Simulation summary

| compound | symmetry | functional | result |
|---|---|---|---|
| monoclinic SbAsTe3 | C2/m | r²SCAN+rVV10 | ρ 6.12 g/cm3; ΔE vs. competing phases 16 meV per atom; crystal binding energy relative to isolated atoms 2.73 eV per atom |
| trigonal Li3Nb6O11 | P-3m1 | DFT-r2SCAN | K_0 124 GPa |
| wurtzite InP | P63mc | G0W0@r²SCAN (with r²SCAN's spin-orbit coupling added) | calculated smallest direct gap from G0W0 with spin-orbit coupling 1.44 eV; calculated energy difference between the lowest direct and fundamental quasiparticle gaps (G₀W₀ including spin–orbit coupling) 0.00 eV |
| cubic ZrTa3N4 | Pm-3m | DFT-r2SCAN | magnetization M 0.0 μ_B/atom |